Calculated properties

crystal & symmetry & system & method & result \\
\hline
In$_2$Pd$_4$Zr$_3$ & P$\bar{3}$m1, no. 164 & pressure: 3 GPa & LDA & density of states within about 0.2 eV of the Fermi level 0.542 states/eV per atom \\
Zr$_2$TiV$_2$N$_5$ & R3m, no. 160 & uniaxial [0001] strain of -0.75% & r2SCAN & mean transverse strain 0.263 % \\